Computed values

transition-state theory on rev-vdW-DF2//r2SCAN+rVV10 gives the reaction OH* + HCOOH → O2CH* + H2O on methylated a-SiO2 slab modeling SiOCH, bearing 2.8 Si-CH3 groups and 1.4 OH groups per nm² (10 Pa gas pressure, 1.45 nm² cell) (remark: not checked against measurements; one patch of a glass that a learned potential made; the slab may have a lower form) a Arrhenius activation energy of desorption of the gaseous product (250 °C) of 0.20 eV and a log10 of the rate constant of desorption of the gaseous product in s⁻¹ (250 °C) of 12.9. transition-state theory on ωB97M-V//r2SCAN+rVV10 predicts that the reaction Mo(MeCp)(CO)2(NO) → Mo(MeCp)(CO)(NO)* + CO (Mo(MeCp)(CO)2(NO) = dicarbonyl(methylcyclopentadienyl)(nitrosyl)molybdenum) on amorphous Si3N4 surface with 4.3 NH2 nm⁻² and 4.3 NH nm⁻² (10 Pa gas pressure, 1.16 nm² cell) (remark: not checked against measurements; its edge-sharing tetrahedra may be unusually reactive; one patch of a glass that a learned potential made; the slab has a lower form) has a Arrhenius activation energy of desorption of the gaseous product (250 °C) of 0.11 eV and a log10 of the rate constant of desorption of the gaseous product in s⁻¹ (250 °C) of 12.7. transition-state theory on r2SCAN+rVV10 predicts that the reaction O-H* + Ru(EtCp)2 → O-Ru(EtCp)* + EtCpH (Ru(EtCp)2 = bis(ethylcyclopentadienyl)ruthenium) at a full inhibitor layer of bis(dimethylamino)dimethylsilane (bound by SiMe2(NMe2)2 + H* → SiC4H12N* + C2H7N; 1.7 per nm²) on amorphous HfO2 with 6.7×10¹⁴ OH/cm² (10 Pa gas pressure, 1.19 nm² cell) (remark: not checked against measurements; a surface atom is drawn up, over an unknown barrier; one patch of a glass that a learned potential made; the separated products may be too high; with estimated vibrations) has a Arrhenius activation energy of desorption of the gaseous product (250 °C) of 0.82 eV, a log10 of the prefactor of desorption of the gaseous product in s⁻¹ (250 °C) of 18.7 and a log10 of the rate constant of desorption of the gaseous product in s⁻¹ (250 °C) of 10.8.